Computed values

## rhombohedral Ni2Co15Zr2 (space group #166)
DFT-r2SCAN results
net magnetization: 1.29 T
spin polarisation at the Fermi level: -55 %

## hexagonal GaIrTh (space group #189)
DFT-r2SCAN results
bulk elastic modulus: 141 GPa

## monoclinic CdMg2Te3 (space group #9)
r2SCAN+rVV10 shifted to the HSE06 gap results
computed blueshift of the absorption onset from the bandgap: 0.03 eV
direct absorption edge (α = 10 μm⁻¹): 3.54 eV
589 nm absorption coefficient due to k-conserving transitions: 0.00 per μm
ideal solar cell efficiency for a 0.5 μm thick absorber with direct absorption only: 7.9 %

## orthorhombic CdCa2BaS4 (space group #63)
r2SCAN+rVV10 results
zz component of the Ba electric-field-gradient tensor in its principal axis system: -3.51 ×10²¹ V/m²
EFG asymmetry parameter η at the Ba site: 0.03
Ba quadrupolar coupling magnitude: 20.0 MHz
highest pure quadrupole resonance frequency of barium: 10.0 MHz
zz component of the Ca electric-field-gradient tensor in its principal axis system: 1.64 ×10²¹ V/m²
EFG asymmetry parameter η at the Ca site: 0.15

## orthorhombic Ta16Cu9O48 (space group #69)
r2SCAN+U results
atomic volume: 11.7 Å3/atom

## rhombohedral TaCuO3 (space group #148)
DFT-r2SCAN results
cohesion energy calculated with SO coupling: 6.15 eV per atom

## orthorhombic MgCuRb2F6 (space group #47)
r2SCAN+U results
formation energy from the elements: -2.96 eV per atom

## triclinic MoAgF6 (space group #2)
r2SCAN+U results
dNN(Mo–F): 1.88 Å
dNN(Ag–F): 2.38 Å

## orthorhombic ZnSrOS (space group #19)
DFT-r2SCAN results
dNN(Zn–O): 1.94 Å
dNN(Zn–S): 2.33 Å
dNN(Sr–O): 2.44 Å

## monoclinic WBr2Cl2 (space group #12)
r2SCAN+U+rVV10 results
m*_DOS (electrons): 6.7 m_e
effective conduction band density of states (300 K): 4.3e+20 cm^-3
energy difference from the first conduction band to the next with the same spin: 0.09 eV
hole effective mass mp*: 6.1 m_e
density of states effective mass of holes: 7.5 m_e
300 K effective density of valence-band states NV: 5.2e+20 cm^-3

## orthorhombic In4Pt2Gd5 (space group #55)
DFT-r2SCAN results
5d-projected local density of states at the Fermi level per eV per gadolinium atom: 0.66
4f-projected local density of states at the Fermi level per eV per gadolinium atom: 0.035
5d-projected local density of states at the Fermi level per eV per platinum atom: 0.11
5s-projected local density of states at the Fermi level per eV per indium atom: 0.025
5p-projected local density of states at the Fermi level per eV per indium atom: 0.34

## Ba2AgAu2 (space group Immm)
DFT-r2SCAN results
Ba 5p PDOS per atom integrated over occupied states: 6.0
occupied Ba 5p band centre relative to EF: -14.18 eV
Ag 4d PDOS per atom integrated over occupied states: 9.9
occupied Ag 4d band centre relative to EF: -4.64 eV
Au 5d PDOS per atom integrated over occupied states: 9.8
occupied Au 5d band centre relative to EF: -4.50 eV

## orthorhombic RhMo2B2 (space group #71)
DFT-r2SCAN results
optical dielectric constant (real part, 633 nm): 1.4
ε2 at 633 nm: 29

## NdPt2Ge2 (space group I4/mmm)
DFT-r2SCAN results
avg. Bader vol. (Nd): 19.5 Å³
avg. Bader vol. (Pt): 21.7 Å³
avg. Bader vol. (Ge): 16.3 Å³

## BaYGaS4 (space group P21/m)
r2SCAN+rVV10 results
remark: elastically unstable
C11: 95.1 GPa
C12: 20.4 GPa
C13: 28.1 GPa
C22: 77.3 GPa
C23: 17.6 GPa
C33: 108 GPa

## monoclinic Mo5Ta3 (space group #10)
DFT-r2SCAN results
optical dielectric constant (real part, 633 nm): -1.7
ε2 at 633 nm: 26